First-principles data

| crystal | symmetry | system | theory | remark | result |
|---|---|---|---|---|---|
| product complex of the gas-phase silylation Nb((CH3)3CN)(N(CH3)2)3 + SiH4 → Nb((CH3)3CN)(N(CH3)2)2(SiH3) + HN(CH3)2 | - | calculated as a singlet | PW6B95-D3(BJ)//ωB97X-D3(BJ) | not checked against measurements | H_rel (298 K, separated reactants as zero) 8.4 kJ/mol |
| gas-phase dissociative electron attachment e⁻ + Et2S → CH3CH2SCH2CH2⁻ (as loosely held pieces) + H | - | parent molecule: diethyl sulfide | CCSD(T)//ωB97X-D3(BJ) | not checked against measurements | reaction threshold energy from thermochemistry at 0 K 2.43 eV |
| 2H-WSe2 | #194 | Cr_W defect, optimal growth conditions for doping, Cr at -2.11 eV and W at -1.83 eV on a chemical-potential scale where the pure elements are 0 | r²SCAN+rVV10 with HSE06 band edges | a lower state may be missing; not checked against measurements | ΔEf(q = 0) with the Fermi energy at the VBM 0.96 eV; defect formation energy E^f for a mid-gap Fermi level 0.96 eV |
| wurtzite AlN with 8.33% Nd on the cation sublattice | - | zero external stress, random alloy modelled by one Al44Nd4N48 SQS | HSE06 | this method missed its lab check; 4f levels left out | calculated band gap (counting any defect levels) 4.58 eV |
| alpha-Al2O3 | - | As_O defect, charge -1, atom: Al with 5 O at 1.79 to 2.21 Å and 1 As at 2.13 Å, 2.1 Å from the defect | PBEsol ΔSCF on r²SCAN geometries | such values missed their lab check, which had only other elements | Al 2p XPS chemical shift relative to the defect-free host -1.42 eV |
| CH3OH adsorbed on the Co/Si-terminated CoSi(100) surface | - | - | optB88-vdW//rev-vdW-DF2 | the same calculation in rev-vdW-DF2 missed its lab check on binding energies | harmonic ΔG_ads at 200 °C, 10 Pa 0.35 eV; harmonic ΔG_ads at 300 °C, 10 Pa 0.59 eV; harmonic ΔG_ads at 400 °C, 10 Pa 0.82 eV |
| gaseous GaH3(NCMe) | - | name: (acetonitrile)trihydridogallium | ωB97X-D3(BJ) | - | vibrational zero-point energy 1.842 eV |
| first transition state in the aqueous cleavage of the Hf-N bond of Hf(NH2)3-NHHf(NH2)3 (a cluster model of a nitrogen-rich nitride of Hf) by HF | - | 3 further explicit waters, etchant at 1 mol/L, a path on which the metal first binds the new group; at this point: Hf-F forms | ωB97M-V/SMD//B3LYP-D4 | - | Hf(central)–N(leaving) Wiberg index 0.49; q_IAO(central Hf) 1.54 e; leaving N atom charge (IAO) -0.96 e; forming-bond Hf–F Wiberg index 0.04 |
| isolated neutral Zn–Sb diatomic system | - | unrestricted formalism, lowest electronic state obtained | scalar-relativistic PBE0 | unlike r2SCAN's | difference between the numbers of majority- and minority-spin electrons at 0.35 Å 3 |
| Ru-doped Σ3 (111)[1-10] symmetric tilt grain boundary in bcc Mo | - | A = 0.69 nm² per solute | RPBE | the same calculation in r2SCAN missed its lab check | energy change on moving the solute from a substitutional site in bulk Mo to the most stable segregation site -1.08 eV |
| gas-phase dissociation SiEt⁻ → Si + C2H5⁻ | - | - | ωB97M-V//ωB97X-D3(BJ) | not checked against measurements | 0 K dissociation energy 3.84 eV |
| an isolated pair of neutral S and Cl atoms | - | lowest electronic state found, relative to the separate atoms | scalar-relativistic PBE0 | not checked against measurements | interaction potential at an internuclear distance of 0.15 Å 9743.6 eV; interaction potential at an internuclear distance of 0.2 Å 5604.1 eV; interaction potential at an internuclear distance of 0.25 Å 3531.2 eV; interaction potential at an internuclear distance of 0.3 Å 2412.4 eV; interaction potential at an internuclear distance of 0.35 Å 1749.9 eV; interaction potential at an internuclear distance of 0.4 Å 1246.1 eV |